Simulation summary

1. ScIn2AlO6 (R3, no. 146), ordered R3 structure with 100% unlike-atom pairs: DFT (PBEsol) energy relative to the R3 order with 42% unlike pairs -4.345 meV/atom